Within one-shot HSE06 on r2SCAN+rVV10 orbitals and geometries, a freestanding (101)-oriented tetragonal HfO2 (P42/nmc) thin film with a thickness of 6 cation layers (indexing cell: 3.6 × 3.6 × 5.2 Å, surfaces: bare, defects per 45 Å² cell: 2 Y_Hf and 1 V_O, dopant position: outermost cation layer) (remark: the same calculation in r2SCAN+rVV10 missed its lab check; the doped film is only metastable; the doped film is only metastable with the dopants in the middle) is found to have a segregation energy from the film's middle (negative if favorable) of -0.666 eV per Y.

a freestanding (101)-oriented tetragonal Hf0.5Zr0.5O2 (P42/nmc) thin film with a thickness of 6 cation layers (indexed on a 3.6 × 3.6 × 5.2 Å cell, Hf and Zr in alternate planes, bare, doped with 2 Y for Hf and 1 O vacancy per 45 Å² cell, dopants in the outermost cation layer) was studied in LDA on r2SCAN+rVV10 geometries (remark: the same calculation in r2SCAN+rVV10 missed its lab check; the doped film is only metastable; the doped film is only metastable with the dopants in the middle), where its segregation energy from the film's middle (negative if favorable) equals -0.588 eV per Y.

a freestanding (101)-oriented tetragonal ZrO2 (P42/nmc) thin film with a thickness of 6 cation layers (indexed on a 3.6 × 3.6 × 5.2 Å cell, 1×2 cell, bare, doped with 2 Y for Zr and 1 O vacancy per 91 Å² cell, dopants in the second cation layer) was studied in LDA on r2SCAN+rVV10 geometries (remark: the same calculation in r2SCAN+rVV10 missed its lab check), where its segregation energy from the film's middle (negative if favorable) equals -0.634 eV per Y.

Within one-shot HSE06 on r2SCAN+rVV10 orbitals and geometries, the 7-cation-layer α-Al2O3(0001) slab (corundum, R-3c) in vacuum (indexed on a 4.8 × 4.8 × 13.0 Å cell, 2×2 cell, bare, doped with 1 Y for Al per 78 Å² cell, dopants in the outermost cation layer) (remark: the same calculation in r2SCAN+rVV10 missed its lab check) is found to have a segregation energy from the film's middle (negative if favorable) of -1.966 eV per Y.